Compound	Case	Functional	Remark	¹⁷O quadrupolar coupling constant C_Q [MHz]
a-InGaZnO4 (cooling rate 270 K/ps)	O atom (bonded to 1 In and 2 Ga; 3.11 Å from the defect) at interstitial H (charge -1; as a hydroxyl; nearest metals Ga at 2.5 Å, Ga at 2.6 Å, Zn at 2.6 Å, In at 2.7 Å and Ga at 2.8 Å)	HSE06 on r2SCAN geometries	such values missed their lab check; a learned potential made the glass; it may ionize in a larger cell; metals trap two of the electrons, and in HSE06 such forms are almost never as stable as charge +1; includes a lasting rearrangement of the glass	4.80